Simulation summary

Q: What does PBEsol give for Ta₄W₅ (I4/mmm)?
A: The bulk modulus K is 268 GPa.

Task: estimate the HSE06 result for Y₂ZnIn (Fm3̄m) (remark: doubtful: it includes the strain energy of another functional's geometry).
Answer: energy per atom referenced to the P4/mmm structure 9.72 meV/atom